At the PBE+D3(BJ) level, NaCl (space group Fm-3m) (on the lattice of NaBr) shows a calculated band gap of 4.54 eV. Measurements on unstrained NaCl (Fm-3m) find a band gap of 9.1 eV.